DFT results

orthorhombic In$_{5}$Bi$_{6}$ (Immm); r2SCAN+rVV10; reflectivity for light of wavelength 450 nm: 76 %; reflectivity for light of wavelength 550 nm: 74 %; reflectivity for light of wavelength 633 nm: 75 %; reflectivity for light of wavelength 650 nm: 75 %
Sr2CuNSe (P4/mmm); r2SCAN shifted to the HSE06 gap; long-wavelength limit of the optical refractive index n$_{∞}$: 2.52; high-frequency dielectric constant ε$_{∞}$: 6.34; real part of the complex refractive index at 589 nm: 2.76; long-wavelength birefringence: 0.275; double refraction for 589 nm light: 0.442; photon energy at which the direct absorption coefficient reaches 1 μm⁻¹: 1.66 eV